Computed values

Within LDA, the (001) surface of HfPdSi (space group Pnma) (11.3 Å film) (remark: doubtful: it includes the strain energy of another functional's geometry) is found to have a surface energy σ of 2.76 J/m^2.
Within PET-OMAD-S (machine-learned potential), PtCoOSe (space group R3m) is found to have a bulk modulus B of 165 GPa.
WMoSi4 (space group P4/mmm) was studied in PBEsol, where its average DOS within approximately ±0.2 eV of the Fermi level equals 0.089 states/eV per atom.
Within r2SCAN, the (001) face of wilkmanite (trinickel tetraselenide) (15.8 Å thick film) is found to have a vacuum work function of 5.39 eV.